Calculated properties

Task: estimate the HSE06 result for Bi2BrI5 (Cm).
Answer: calculated band gap 2.86 eV